PBEsol predicts that TaNbPd4 (Pmmm) has a bulk modulus of 227 GPa.